Calculated properties

crystal & symmetry & system & method & remark & result & expt. \\
\hline
NiCu5 & P-3m1 & (11-20) surface, 5.0 Å film & PBEsol & - & magnetic moment per atom 0.05 μ_B/atom & - \\
NaAuS2O8 & P21/c & neutral O vacancy (site 2 of 4), 48-atom cell, from the pure elements & PBEsol & - & formation enthalpy 1.56 eV & - \\
ordered In₀.₄Ga₀.₆P₀.₄Sb₀.₆ & Cm & neutral phosphorus vacancy (V_{P}) (next to 3 Ga and 1 In), 30-atom host supercell, chemical potentials taken from the elemental phases & r²SCAN+D3(BJ)+SOC & doubtful & formation enthalpy 2.46 eV & - \\
BiSn₂Pt₉ & P4/mmm & neutral antisite tin on the platinum sublattice (Sn_{Pt}) (site 3 of 4), 24 atoms/cell & r2SCAN & - & density of states N(E) averaged over approximately EF ± 0.4 eV 0.592 states/eV per atom & - \\
AlGa₅NP₅ & Pm & neutral antisite phosphorus on the gallium sublattice (P_{Ga}) (site 1 of 5), 24-atom host supercell, chemical potentials taken from the elemental phases & PBEsol+D3 & doubtful: it includes the strain energy of another functional's geometry & formation enthalpy 2.34 eV & - \\
Nb₂C & - & (010) surface slab, thickness ≈ 8 Å, Ti substituted for the outermost Nb & r2SCAN & - & density of states N(E) averaged over approximately EF ± 0.2 eV 0.668 states/eV per atom & - \\
Fe₂CdO₄ & I4₁/amd & neutral cadmium vacancy (V_{Cd}), 28 atoms/cell & AM05+U & - & calculated largest Eg near the Fermi energy 1.970 eV; calculated HOMO-LUMO gap 0.000 eV & undoped Fe2CdO4 (Fd-3m): band gap = 2.3 eV \\
IrLaAs₂ (112̄0) surface & R3̄m & thickness t = 10.2 Å & r²SCAN+SOC & - & E_vac − EF 3.74 eV & - \\
PtCuF₆ (101̄0) surface & R3̄ & thickness t = 7.2 Å & r2SCAN & - & surface energy per unit area 0.91 J/m^2 & - \\
ordered CaPd₂Sn₀.₅Ge₁.₅ & C222 & substitutional zinc impurity at the germanium site (Zn_{Ge}) (4-fold site), 1 out of 9 & PBEsol & - & energy of substitution -0.02 eV & - \\
Sc₅SiTe₅ & C2/m & - & r2SCAN & - & formation energy per atom -1.32 eV per atom & - \\
Zn₂CdO₃ (010) surface & Cc & thickness t = 5.0 Å & HISS & - & ionisation energy 6.61 eV & - \\
Fe2TlSnO6 & R3 & As substituting for Sn, 1 in 4 & vdW-DF & doubtful: the cells may differ in a second way, such as a distortion that only some of them made, so their differences needn't come from the stated change & density of states N(E) averaged over approximately EF ± 0.4 eV 0.415 states/eV per atom; spin polarisation of the electronic states near the Fermi level -18.61 %; total spin magnetic moment of the cell 1.34 Bohr magnetons & - \\
NiPtSr₂O₆ & R3̄ & substitutional palladium impurity at the nickel site (Pd_{Ni}), 1 out of 4 & HSE06 & - & calculated largest Eg near the Fermi energy 0.740 eV; calculated HOMO-LUMO gap 0.740 eV & - \\
PbCa₂I₆ & P3̄1m & neutral oxygen in an interstitial position (Oᵢ), 27-atom host supercell, chemical potentials taken from the elemental phases & rVV10 & - & formation enthalpy -0.75 eV & - \\
ordered Cd₀.₅Zn₀.₅O (110) surface & Cmc2₁ & thickness t = 9.1 Å & HSE12 & doubtful: the cells may differ in a second way, such as a distortion that only some of them made, so their differences needn't come from the stated change & ionisation energy 6.65 eV & - \\